crystal, symmetry, system, functional, DOS within ~0.2 eV of EF [states/eV per atom]
orthorhombic Cr₂W₃V₃(010) slab, "Immm, no. 71", film 6.4 angstroms in thickness, GGA-PBEsol, 1.148